La₃CoBi (space group I4/mcm, no. 140), As dopant on a Bi site, 1-in-6 replacement / DFT (PBEsol) / substitutional energy 0.11 eV
AgAl (space group R3̄m, no. 166), Cd dopant on an Al site (next to 3 Ag and 9 Al), 1-in-16 replacement / DFT (LDA) (remark: doubtful: it includes the strain energy of another functional's geometry) / substitutional energy 0.55 eV
CaSn₂S₄ (space group Ama2, no. 40) / RS-DDH / theoretical largest gap near E_F 2.338 eV / theoretical E_LUMO − E_HOMO 2.338 eV
ordered Si₂.₅Sn₁.₅C (space group Cm, no. 8) / DFT (r2SCAN) / DOS near E_F (about ±0.4 eV) 0.215 states/eV per atom
YSc₂Hf₃CN₅ (space group Cm, no. 8) / PET-OMAD-S (machine-learned potential) / bulk modulus B 220 GPa
MnNiCu2 (space group I-4m2) / DFT (PBEsol) / DOS near E_F (about ±0.4 eV) 0.479 states/eV per atom / electron spin polarization in an energy window around E_F 0.18 % / maximum atom-resolved spin moment 3.361 Bohr magnetons
khatyrkite (Al₂Cu), Ti dopant on a Cu site, doped with 12.5% titanium / DFT (r2SCAN) / DOS near E_F (about ±0.4 eV) 0.364 states/eV per atom
Rb₂NaAs (space group P6₃/mmc, no. 194) / DFT (LDA) (remark: doubtful: it includes the strain energy of another functional's geometry) / formation energy from the elements -0.37 eV per atom
FeGa₂Al₆(101̄0) slab (space group P6̄2m, no. 189), 12.1-Å-thick slab / DFT (PBEsol) / γ_surf 1.02 J/m²
ZrSe₃ (space group P2₁/m, no. 11), Mo dopant on a Zr site, 1-in-12 replacement / SCAN+rVV10 (remark: doubtful) / substitutional energy 3.82 eV
Mg₂YAg (space group F4̄3m, no. 216), neutral Ag vacancy, periodic cell with 32 atoms / DFT (r2SCAN) / average outward relaxation of the first-neighbor shell around the defect -0.019 Å / maximum host-atom displacement Δr_max 0.078 Å
AuSb (space group Fm3̄m, no. 225), neutral Ar interstitial, periodic cell with 32 atoms / DFT (PBEsol) (remark: doubtful: the cells may differ in a second way, such as a distortion that only some of them made, so their differences needn't come from the stated change) / DOS near E_F (about ±0.4 eV) 0.382 states/eV per atom
Mo₆Cr₇(101̄1) slab (space group R3̄m, no. 166), 8.2-Å-thick slab / HISS / vacuum work function 4.34 eV
Zr₃SiO₈ (space group I4̄2m, no. 121), neutral Zr vacancy (8-fold site), periodic cell with 24 atoms / BLYP / total spin moment m_s of the cell 4 Bohr magnetons / maximum atom-resolved spin moment 0.488 Bohr magnetons
NaErCl₄(0 0 1) slab (space group P2/c, no. 13), 6.8-Å-thick slab / MACE-MPA-0 (machine-learned potential) / γ_surf 0.25 J/m²
GaAl₂As₂Sb(0 1 0) slab (space group Imm2, no. 44), 6.2-Å-thick slab / EV93 / ionization potential (IP) 4.42 eV